Simulation summary

At the r²SCAN+rVV10 with HSE06 band edges level, substitutional O on the F site (O(F)) in GaTeF (space group Pm) (1a site at (0.7, 0, 0.79)) shows a transition level (-/+) above E_v of 1.71 eV and a transition level (-/+) below E_c of 1.17 eV.

According to r²SCAN+rVV10 with HSE06 band edges, substitutional La on the Hg site (La(Hg)) in HgCdS₂ (space group Pna2₁) (under the most favorable growth conditions for the defect) has a formation energy with the Fermi level at midgap of 0.76 eV.

According to HSE06, CdCl2 (space group P-3m1) has a calculated E_g (monolayer) of 5.45 eV.

At the r2SCAN level, the (111) face of Cu₇Ag (space group Fm3̄m) (outermost layer 4 Cu, subsurface Cu₃Ag) shows a work function φ of 4.80 eV.